{"compound": "LaPd", "space_group": "Cmcm, no. 63", "method": "DFT-HSE06", "volume per atom [Å^3/atom]": 25.8}
{"compound": "AuAg", "space_group": "P2₁/m, no. 11", "method": "DFT-r2SCAN", "E_form [eV/atom]": -0.07, "lab value": "Ag0.5Au0.5 (alloy, Fm-3m): formation enthalpy -0.95 kcal/mol, or -0.0412 eV/atom (solid solution)"}
{"compound": "Ni₈Sn₃", "space_group": "C2/m, no. 12", "method": "DFT-r2SCAN", "Debye characteristic temperature from elastic data [K]": 345.9}
{"compound": "Rb₂BaIrO₄", "space_group": "P4̄m2, no. 115", "method": "DFT-PBEsol", "E_form [eV/atom]": -1.56}
{"compound": "VS₂", "space_group": "Pa3̄, no. 205", "method": "DFT-r2SCAN", "remark": "doubtful: it includes the strain energy of another functional's geometry", "E − E_1T [meV per atom]": -36.95}
{"compound": "tetragonal rutile VO₂", "system": "+3.38% [110]/[001] shear strain", "method": "DFT-HSE06", "net spin moment [μB per atom]": 0.33}
{"compound": "Ti₂NbMoSe₈", "space_group": "Cm, no. 8", "system": "biaxially strained by +1% in the (100) plane", "method": "r2SCAN+rVV10", "net spin moment [μB per atom]": 0.21}
{"compound": "LiYRhSb", "space_group": "F4̄3m, no. 216", "method": "DFT-r2SCAN", "compression modulus [GPa]": 104}
{"compound": "GaBN2", "space_group": "Aem2", "system": "at 2 GPa", "method": "r2SCAN+rVV10", "directionally averaged hole effective mass (harmonic mean) [m₀]": 1.085}
{"compound": "Mn2Fe3Co2", "space_group": "Cm", "method": "PET-OMat-S (machine-learned potential)", "compression modulus [GPa]": 164}
{"compound": "Zr₂MoGa₂", "space_group": "P4/mbm, no. 127", "method": "DFT-r2SCAN", "volume per atom [Å^3/atom]": 18.1}
{"compound": "Ba2MnTeO6", "space_group": "P4/mmm", "system": "P4/mmm order with 33% unlike pairs", "method": "SevenNet-l3i5 (machine-learned potential)", "total energy with respect to the Fm3̄m-ordered phase [meV per atom]": 107.7}